- Q³ α-cristobalite SiO₂(101) surface (4.9 SiOH nm⁻²), band of the N-H stretch of NH bonded to Hf and N (one mode per cell) at the reacting site after the step O-HfCl3* + N2H4 → O-HfCl2(NHNH2)* + HCl (earlier: HfCl4 binds at O-H and loses Cl as HCl), A_cell = 1.6 nm²: rev-vdW-DF2 (remark: such values missed their lab check in r2SCAN+rVV10; the product may have lower forms) vibrational frequency in the harmonic approximation 3379 cm⁻¹